{"compound": "oxygen vacancy near the a-Al2O3/a-In3GaZn2O8 interface", "system": "z = 3.9 Å into a-In3GaZn2O8 (z = 0 at interface 1), bonding neighbors: 1 Ga, 2 In, 1 Zn", "method": "HISS", "remark": "one site in one model; shallow levels aren't counted; the defect moves or rebonds away from this site; a lower structure may be missing", "charge state stable throughout the band gap of amorphous In3GaZn2O8 [e]": 2}
{"compound": "oxygen vacancy near the a-HfO2/a-In3GaZn2O8 interface", "system": "distance to interface 2 = 4.3 Å, in a-HfO2, Hf coordination number 3", "method": "TASK", "remark": "one site in one model; shallow levels aren't counted; a lower structure may be missing", "charge state stable throughout the band gap of amorphous In3GaZn2O8 [e]": 2}